Computed values

[ωB97X-D3(BJ)] transition state of the gas-phase protolysis Mo((CH3)3CN)2(N(CH3)2)2 + CH3CH(CH3)OH → Mo(CH3CH(CH3)O)((CH3)3CN)2(N(CH3)2) + HN(CH3)2, S = 0 pathway: Mo-N distance (breaking bond) = 2.17 Å, MBO of the breaking Mo–N bond = 0.57, H-O distance (breaking bond) = 1.10 Å, MBO of the breaking H–O bond = 0.65, forming Mo–O bond length = 2.30 Å, Mayer bond order of the forming Mo-O bond = 0.41